Computed values

| Compound | Case | Functional | Remark | Log10 of the net rate per site in s⁻¹, ignoring competing reactions (250 °C) | Log10 of the net rate per site in s⁻¹, ignoring competing reactions (400 °C) | Log10 of the net rate per site in s⁻¹, ignoring competing reactions (550 °C) |
|---|---|---|---|---|---|---|
| amorphous Al2O3 with 7.2 OH per nm² | reaction [C6H6N]* + MoOCl4 → Cl* + [C6H6N]MoOCl3 at a full inhibitor layer of aniline (bound by aniline + OH* → C6H6N* + H2O; 4.5 per nm²), less one molecule per cell,, 1.11 nm² cell, gas at 10 Pa | transition-state theory on optB88-vdW//r2SCAN+rVV10 | not checked against measurements; from a constrained structure, not a true saddle; one patch of a glass that a learned potential made; the slab has a lower form; with estimated vibrations | 3.4 | 2.6 | 2.1 |
| amorphous Si3N4 with 4.3 NH2 and 4.3 NH per nm² | reaction N-H* + MoO2Cl2 → N-MoO2Cl* + HCl at a full inhibitor layer of methanesulfonic acid (bound by MeSO3H + NH2* → CH3SO3* + NH3; 3.4 per nm²), 1.16 nm² cell, gas at 10 Pa | transition-state theory on ωB97M-V//r2SCAN+rVV10 | not checked against measurements; its edge-sharing tetrahedra may be unusually reactive; one patch of a glass that a learned potential made; the slab has a lower form; with estimated vibrations | -9.4 | -7.5 | -6.2 |